Simulation summary

C13H16N2O6S in P1, No. 1 by r2SCAN with spin–orbit coupling → valence-band spin-splitting energy 0.00 meV, spin splitting Δ_CB 0.00 meV
C14H10F2N2O2 in P21/c by r2SCAN with spin–orbit coupling → valence-band spin-splitting energy 0.00 meV, spin-splitting coefficient α_VB 0.00 eV Å, spin splitting Δ_CB 0.00 meV, conduction-band spin-splitting constant α 0.00 eV Å
C4H12F2Ga2N2O8P2 in P-1, No. 2 by r2SCAN with spin–orbit coupling → valence-band spin-splitting energy 0.00 meV, spin-splitting coefficient α_VB 0.00 eV Å, spin splitting Δ_CB 0.00 meV, conduction-band spin-splitting constant α 0.00 eV Å
AgAlO2 in R3m, No. 160 by r2SCAN with spin–orbit coupling → valence-band spin-splitting energy 38 meV, spin-splitting coefficient α_VB 0.22 eV Å, spin splitting Δ_CB 0.00 meV
Ag2SiTe3 in Cmc2_1, No. 36 by r2SCAN with spin–orbit coupling → valence-band spin-splitting energy 30 meV, spin-splitting coefficient α_VB 0.64 eV Å, spin splitting Δ_CB 5 meV, conduction-band spin-splitting constant α 0.35 eV Å
Hg4CdS5 in P3m1 by r2SCAN with spin–orbit coupling → valence-band spin-splitting energy 15 meV, spin-splitting coefficient α_VB 1.4 eV Å, spin splitting Δ_CB 6 meV, conduction-band spin-splitting constant α 1.0 eV Å
C14H15NO4 in P-1, No. 2 by r2SCAN with spin–orbit coupling → valence-band spin-splitting energy 0.00 meV, spin-splitting coefficient α_VB 0.00 eV Å, spin splitting Δ_CB 0.00 meV, conduction-band spin-splitting constant α 0.00 eV Å
Cs2Rb3TlCl6 in C2/m, No. 12 by r2SCAN with spin–orbit coupling → valence-band spin-splitting energy 0.00 meV, spin-splitting coefficient α_VB 0.00 eV Å, spin splitting Δ_CB 0.00 meV, conduction-band spin-splitting constant α 0.00 eV Å